| crystal | symmetry | system | theory | result |
|---|---|---|---|---|
| ReTa₂S₄Se₂ | P3m1 | - | rVV10 | density of states N(E) averaged over approximately EF ± 0.2 eV 0.745 states/eV per atom; spin polarization P close to the Fermi level 15.21 %; maximum atom-resolved spin moment 0.417 Bohr magnetons |
| B19 WIr | Pmma | +3.38% shear strain between [001] and [100] | BEEF-vdW | density of states N(E) averaged over approximately EF ± 0.2 eV 0.653 states/eV per atom; ⟨vF⟩ 5.184 10⁵ m/s; elastic strain energy 8.918 meV/atom; shear component of the stress tensor 5.544 GPa |
| δ-Ni₃Ta | - | (001) plane strained biaxially by -0.5% | OFR2 | density of states N(E) averaged over approximately EF ± 0.2 eV 0.612 states/eV per atom |
| titanium (Ti) | Im3̄m | - | PBEsol+SOC | density of states N(E) averaged over approximately EF ± 0.2 eV 2.152 states/eV per atom; ⟨vF⟩ 3.115 10⁵ m/s |